{"formula": "RbMg₄Bi₃", "sg": "P4/mmm", "case": "Sr dopant on a Rb site, 1 of 4 replaced", "xc": "PBEsol", "calculated gap between filled and empty levels [eV]": 0.000}
{"formula": "Hf₃ZrS₅Se₃", "sg": "P3m1", "case": "neutral S vacancy defect (site 5 of 5), cell size N_atoms = 36", "xc": "mBEEF", "calculated gap between filled and empty levels [eV]": 0.000}
{"formula": "fergusonite LaNbO4", "sg": "C2/c", "case": "Ru substituting for Nb, 25% Ru", "xc": "HSE06", "calculated gap between filled and empty levels [eV]": 1.856, "net spin moment of the cell [μB]": 1, "largest spin moment on one atom [μB]": 0.555}
{"formula": "ordered Hf₀.₂₅Ti₀.₇₅O₂", "sg": "Immm", "case": "S dopant on an O site (site 2 of 3), 1 of 32 replaced", "xc": "GFN1-xTB (tight binding)", "calculated gap between filled and empty levels [eV]": 0.402}
{"formula": "Mg₃MoO₆", "sg": "R3", "case": "Sb dopant on a Mg site (site 1 of 3), 1 of 21 replaced", "xc": "DD-r²SCANH", "calculated gap between filled and empty levels [eV]": 2.694, "net spin moment of the cell [μB]": 3, "largest spin moment on one atom [μB]": 0.573}
{"formula": "chalcopyrite ZnGeP2", "sg": "I-42d", "case": "Re substituting for Ge, 1 in 8", "xc": "HSE06", "calculated gap between filled and empty levels [eV]": 0.447, "net spin moment of the cell [μB]": 1, "largest spin moment on one atom [μB]": 0.535}
{"formula": "InGa3AsSb3", "sg": "Pmm2", "case": "neutral Ga vacancy (site 2 of 3), 32-atom cell", "xc": "HSE06", "calculated gap between filled and empty levels [eV]": 0.000}
{"formula": "Ga₂SiO₅", "sg": "Cmcm", "case": "Ni dopant on a Ga site, doped with 25% nickel", "xc": "evGW0@r²SCAN", "calculated gap between filled and empty levels [eV]": 2.111}
{"formula": "antiperovskite Sr₃SnO", "case": "P dopant on an O site, 1 of 7 replaced", "xc": "HSE06", "calculated gap between filled and empty levels [eV]": 0.000}
{"formula": "CsBeBr₃", "sg": "Cmc2₁", "case": "Te dopant on a Br site (next to 2 Be), 1 of 18 replaced", "xc": "DSH", "calculated gap between filled and empty levels [eV]": 3.429, "net spin moment of the cell [μB]": 1, "largest spin moment on one atom [μB]": 0.622}
{"formula": "InGa₅Sb₆", "sg": "P3m1", "case": "neutral In-on-Ga antisite defect (site 1 of 5), cell size N_atoms = 48", "xc": "r2SCAN", "calculated gap between filled and empty levels [eV]": 0.121}
{"formula": "Ti₃Sn₁₂S₁₅P₂Se₁₃", "sg": "Cm", "case": "pair in the close arrangement", "xc": "rVV10", "calculated gap between filled and empty levels [eV]": 0.000}
{"formula": "In5P3Sb2", "sg": "C2", "case": "neutral In vacancy (site 2 of 3), 30-atom cell", "xc": "HSE06", "calculated gap between filled and empty levels [eV]": 0.000}
{"formula": "chalcopyrite AgGaSe2", "sg": "I-42d", "case": "Br substituting for Se, 1 in 16", "xc": "PBEsol", "calculated gap between filled and empty levels [eV]": 0.000}
{"formula": "TlCdAsBr₆", "sg": "P312", "case": "neutral Tl-on-Br antisite defect, cell size N_atoms = 27", "xc": "DD-PBE0", "calculated gap between filled and empty levels [eV]": 2.378}
{"formula": "NiSeO3", "sg": "Pnma", "case": "neutral O vacancy (3-fold site), 40-atom cell", "xc": "PBEsol", "remark": "not the ground state; doubtful: the moment doesn't fit the electron count, so bands are partly filled on this k-mesh", "calculated gap between filled and empty levels [eV]": 0.000}
{"formula": "In₆N₃PAs₂", "sg": "Cm", "xc": "HSE06", "remark": "doubtful: the k-points may have missed a band edge, or a crossing of bands", "calculated gap between filled and empty levels [eV]": 0.043}
{"formula": "GeSi₅", "sg": "Pmn2₁", "case": "N dopant on a Ge site, 1 of 4 replaced", "xc": "HSE06", "calculated gap between filled and empty levels [eV]": 0.000}
{"formula": "rock salt strontium monoxide", "sg": "Fm3̄m", "case": "In dopant on a Sr site, 1 of 16 replaced", "xc": "vdW-DF2", "calculated gap between filled and empty levels [eV]": 0.000}
{"formula": "scheelite-type BaWO4", "sg": "I41/a", "case": "Ag substituting for W, 1 in 4", "xc": "HISS", "calculated gap between filled and empty levels [eV]": 2.619, "net spin moment of the cell [μB]": 3, "largest spin moment on one atom [μB]": 0.814}
{"formula": "RbTlCdSe₂", "sg": "C2/m", "case": "As dopant on a Se site (3-fold site), 1 of 12 replaced", "xc": "HISS", "calculated gap between filled and empty levels [eV]": 1.116, "net spin moment of the cell [μB]": 1, "largest spin moment on one atom [μB]": 0.390}
{"formula": "titanium(II) bromide", "sg": "C2/m", "xc": "HISS", "calculated gap between filled and empty levels [eV]": 0.543}
{"formula": "cubic tungstic oxide", "case": "Cu dopant on a W site, doped with 12.5% copper", "xc": "PBEsol+SOC", "remark": "doubtful: the moment doesn't fit the electron count, so bands are partly filled on this k-mesh", "calculated gap between filled and empty levels [eV]": 0.000}
{"formula": "CdHgSTe", "sg": "R3m", "xc": "HSE06", "calculated gap between filled and empty levels [eV]": 0.000}
{"formula": "NaCdSb", "sg": "P4/nmm", "case": "Al substituting for Cd, 1 in 8", "xc": "HSE06", "calculated gap between filled and empty levels [eV]": 0.000}
{"formula": "KCu2NbSe4", "sg": "Pm", "case": "As substituting for Se (next to 1 Cu and 1 Nb), 1 in 16", "xc": "PBE0", "calculated gap between filled and empty levels [eV]": 1.698, "net spin moment of the cell [μB]": 1, "largest spin moment on one atom [μB]": 0.307}
{"formula": "InGa₂PAs₂", "sg": "P3m1", "case": "neutral As vacancy defect (next to 4 In), cell size N_atoms = 36", "xc": "r²SCAN+D4", "calculated gap between filled and empty levels [eV]": 0.000}
{"formula": "Mg₂AgF₅", "sg": "Cmcm", "case": "neutral O at an interstitial site, cell size N_atoms = 48", "xc": "HSEsol", "calculated gap between filled and empty levels [eV]": 2.215, "net spin moment of the cell [μB]": 2, "largest spin moment on one atom [μB]": 1.201}
{"formula": "BaMgBiH", "sg": "P3m1", "case": "neutral Bi vacancy defect, cell size N_atoms = 32", "xc": "r2SCAN", "calculated gap between filled and empty levels [eV]": 0.000}
{"formula": "Mg₂TiIn₃S₈", "sg": "R3̄m", "xc": "HSEsol", "calculated gap between filled and empty levels [eV]": 1.704, "largest spin moment on one atom [μB]": 0.867}
{"formula": "SrBiNO₅", "sg": "P1", "case": "neutral O vacancy defect (site 5 of 6), cell size N_atoms = 32", "xc": "WC", "calculated gap between filled and empty levels [eV]": 1.032}
{"formula": "copper(II) tantalate", "sg": "Immm", "xc": "LC-ωPBE", "calculated gap between filled and empty levels [eV]": 8.043, "largest spin moment on one atom [μB]": 0.754}